Calculated properties

At the VASP (PBE) level, Si(111) with an overlayer of P shows a surface grafting energy of 0.0749 eV per site, an ionisation potential of 5.51 eV and an electron affinity of 4.94 eV.